Task: estimate the DFT (r2SCAN) result for AcAu3Si in I4mm.
Answer: electrons per atom (filled shells, Si 3p) 3.1 and band centre from the Fermi level (filled shells, Si 3p) -3.81 eV